La3Ta2N6 (space group I4/mmm) by r²SCAN -> mass per unit volume 8.57 g/cm^3, E_hull (compound itself excluded from the hull) -154 meV/atom, cohesive energy Ec 6.77 eV per atom, density of states at the Fermi level 0.16 per eV per atom
rhombohedral TlYTe2 (space group R-3m) by r²SCAN -> mass per unit volume 6.51 g/cm^3, E_hull (compound itself excluded from the hull) -58 meV/atom, cohesive energy Ec 3.95 eV per atom [lab value: density = 6.49 g/cm³ (α-NaFeO2 type, X-ray density)]